Computed values

Within DFT-r2SCAN, Ca$_3$Sr$_3$As$_4$P$_2$ (P$\bar{6}$2m, no. 189) (constrained to the Ba$_3$Sr$_3$As$_4$P$_2$ lattice) is found to have a mean distance to the nearest neighbour of 2.852 Å and a mean distance from the Ca site to its 6 nearest neighbours of 3.258 Å.
HgO (mercuric oxide) (Pm$\bar{3}$n, no. 223) (constrained to the CdO lattice) was studied in DFT-r2SCAN, where its mean distance to the nearest neighbour equals 2.198 Å and its mean distance from the Hg site to its 4 nearest neighbours equals 2.198 Å.
Within DFT-r2SCAN, ordered Cd$_{0.25}$Zn$_{0.75}$Se$_{0.75}$Te$_{0.25}$ (P3m1, no. 156) (+1.5% uniaxial deformation along [11$\bar{2}$0], cell otherwise fixed) is found to have a mean distance to the nearest neighbour of 2.521 Å, a shortest distance from Cd to its first shell of neighbours of 2.638 Å and a longest distance from Cd to its first shell of neighbours of 2.750 Å.
GaSCl (R3m, no. 160) (constrained to the AlSCl lattice) was studied in r²SCAN+D3(BJ), where its mean distance to the nearest neighbour equals 2.185 Å and its mean distance from the Ga site to its 4 nearest neighbours equals 2.263 Å.